Simulation summary

Q: What does r2SCAN+rVV10 give for fcc Au(111) deposited on monoclinic In2Ge2O7(010)?
A: The minimum distance across the interface d_min is 2.33 Å and the dipole potential step across the interface is -0.10 eV.

Task: estimate the r2SCAN+rVV10 result for a film of Al(001) on CaCO3(10−14) (calcite structure) (remark: this method failed its lab check).
Answer: interface separation energy 0.48 J m-2, min(W_sep, 2γ_metal) 0.48 J m-2 and contact angle (CA) 127 degrees

Q: What does r2SCAN+rVV10 give for tetragonal MoO2(100) deposited on orthorhombic PtF4(100)?
A: The minimum distance across the interface d_min is 1.99 Å and the dipole potential step across the interface is -3.49 eV.

Q: What does HSE06 + spin-orbit coupling give for In0.3125Ga0.6875P/Al0.8125Ga0.1875As0.875P0.125 on GaAs(110)?
A: The conduction band discontinuity ΔEc (positive if higher in Al0.8125Ga0.1875As0.875P0.125) is -0.017 eV, the valence band discontinuity ΔEv (positive if higher in In0.3125Ga0.6875P) is 0.076 eV, the calculated band gap Eg of In0.3125Ga0.6875P is 1.924 eV and the calculated band gap Eg of Al0.8125Ga0.1875As0.875P0.125 is 1.983 eV.